First-principles data

3C-SiC in F-43m by GGA-PBEsol → total energy with respect to the Cm structure -267.4 meV atom⁻¹
ordered Si0.5Sn0.5 in P63mc by GFN1-xTB (tight binding) → total energy with respect to the Cm structure 206.3 meV atom⁻¹